We ran DFT-LDA on polar orthorhombic (Pca21) HfO2 with Lu on 12.5% of the cation sites and Ta on 12.5% of the cation sites (stress-free, one quasi-random Hf24Lu4Ta4O64 cell, single domain, axis 1 the long one and 3 along the polarization as counted from fluorite) (remark: not checked against measurements) and found that its elastic modulus C11 is 411 GPa, its elastic modulus C22 is 405 GPa, its elastic modulus C33 is 386 GPa, its elastic modulus C23 is 137 GPa, its elastic modulus C13 is 130 GPa and its elastic modulus C12 is 166 GPa.
We ran B2GP-PLYP-D3(BJ)//ωB97X-D3(BJ) on dissociative electron attachment to gas-phase Rh(NO) giving NO⁻ and Rh (remark: not checked against measurements; a ground state's spin is unsure; an atom's spin-orbit lowering may be too small) and found that its reaction threshold energy from thermochemistry at 0 K is 3.23 eV.
We ran r²SCAN+rVV10//rev-vdW-DF2 on the reaction Ni(CH2CHCH2)2(g) → Ni(s) + 3 C2H2(g) + 2 H2(g) (remark: this method missed its lab check, putting depositions too far uphill) and found that its ΔE_elec of reaction is 6.66 eV, its Gibbs free energy of reaction at 200 °C and 1 bar partial pressure of each gas is 3.32 eV, its Gibbs free energy of reaction at 300 °C and 1 bar partial pressure of each gas is 2.75 eV and its Gibbs free energy of reaction at 400 °C and 1 bar partial pressure of each gas is 2.17 eV.
We ran ωB97X-D3(BJ) on gaseous Zn(NH2)2⁺ (doublet, cation of: diamidozinc) and found that its Zn partial atomic charge (Hirshfeld) is 0.74 e, its net charge of each amido ligand from Hirshfeld population analysis is 0.13 e, its Hirshfeld N_α − N_β for the Zn atom is -0.01 and its spin population per NH2 ligand (Hirshfeld) is 0.49.
When AlH(CH₃)₂Br(ads) + TiBr₃(ads) → Ti(CH₃)Br₃(ads) + AlH(CH₃)Br(ads) on Al-terminated γ-TiAl(110) is calculated with harmonic transition-state theory on optB88-vdW//rev-vdW-DF2 (remark: the same calculation in rev-vdW-DF2 missed its lab check on barriers; the path may rise further; the barrier may be far too high, as the path may not begin at the reactant's lowest pose; only an estimate, as no saddle converged), the log10 of the site-normalized backward rate constant in s⁻¹ at unit coverages, 300 °C is 5.4.
We ran rev-vdW-DF2 on a 4-layer stack of InSe in AbbA CaaC AbbA BaaB stacking (stacking notation starts at the bottom, capitals mark anions) (remark: not checked against measurements) and found that its in-plane lattice constant held at the single-layer value is 4.035 angstrom, its interlayer binding energy per interface is 15.74 meV Å⁻², its potential step ΔV (upper minus lower vacuum) is -1.4 mV and its out-of-plane polarization P_2D (positive upward) is -0.012 pC/m.
When an O atom (bonded to 2 In and 1 Ga; to 3 In and 1 Ga without the defect; 2.20 Å from the defect) at an O vacancy (charge +2; the missing O was bonded to 3 In; nearest metals In at 2.3 Å, In at 2.5 Å, In at 2.7 Å, Ga at 3.3 Å and Ga at 3.9 Å) in amorphous oxide with a metal composition of In:Ga:Zn = 1:2:1 is calculated with r2SCAN meta-GGA (remark: such values missed their lab check; a learned potential made the glass), the ¹⁷O quadrupolar coupling constant C_Q is 5.60 MHz and the electric-field-gradient (EFG) asymmetry η is 0.38.
We ran ωB97M-V//ωB97X-D3(BJ) on ion-pair production in the gas phase (e + AlCl₂(PH₃) → AlCl(PH₃)⁺ + Cl⁻ + e) (remark: not checked against measurements) and found that its reaction threshold energy from thermochemistry at 0 K is 7.36 eV.
We ran HSE06 hybrid DFT on V_N near the Si₃N₄/GaN interface on the polar faces of GaN (0.8 Å into the GaN from interface 2, the N face, (000-1), of GaN against Si3N4, total charge +2, reaction: H in the N vacancy → the vacancy + H on a nearby anion) (remark: one path at one site in one model; not checked against measurements) and found that its forward energy barrier is 1.85 eV, its energy of the transition state relative to the final state is 3.59 eV and its E_FS − E_IS is -1.73 eV.
When HfI4 adsorbed on β-Si₃N₄(0001) surface terminated with 6.0 OH nm⁻² and 6.0 NH nm⁻² (surface cell area 1.50 nm²) is calculated with ωB97M-V//r²SCAN+rVV10 (remark: not checked against measurements; includes a surface proton's move; the slab has a lower form), the molecular ΔE_ads (negative for binding) is -1.88 eV.
We ran r²SCAN+rVV10 on Si at the coincidence interface of Cu(111) with two sheets of graphene (one solute atom per 0.66 nm², matched at 12:13 surface cells, rotated by 16.1°, graphene strained by -1.5% and -1.5%) (remark: not checked against measurements; an idealized interface, with no sites tried inside the graphene) and found that its energy change on moving the solute from a substitutional site in bulk Cu to the most stable segregation site is -0.40 eV.
We ran harmonic transition-state theory on r²SCAN+rVV10//rev-vdW-DF2 on the splitting of surface-bound Si₂H₆ into adsorbed SiH₃SiH₂ and one hydrogen adatom on the silicon-terminated (111) face of C54-structure TiSi₂ precovered with 8.8 extra silicon atoms per square nanometer (supercell area of 1.36 nm²) (remark: the same calculation in rev-vdW-DF2 missed its lab check on clean surfaces' barriers) and found that its log10 of the forward rate constant in s⁻¹ at 200 °C is 3.9, its log10 of the forward rate constant in s⁻¹ at 300 °C is 5.3, its log10 of the forward rate constant in s⁻¹ at 400 °C is 6.2, its log10 of the site-normalized backward rate constant in s⁻¹ at unit coverages, 300 °C is -1.2 and its log₁₀ of the surface reaction probability per collision from the gas phase at 300 °C is -7.2.